Crystal, Theory, Remark, "log10 of the forward rate coefficient in s⁻¹ per surface site at 200 °C, for unit coverages of the reactants", "log10 of the forward rate coefficient in s⁻¹ per surface site at 300 °C, for unit coverages of the reactants", "log10 of the forward rate coefficient in s⁻¹ per surface site at 400 °C, for unit coverages of the reactants", log10 of the backward rate constant in site⁻¹ s⁻¹ at 300 °C and unit coverages
the reaction NH* + O* → OH* + N* on Si-terminated NbSi2(10-12), harmonic transition-state theory on RPBE//rev-vdW-DF2, the surface itself rearranges, 3.3, 5.0, 6.2, 11.0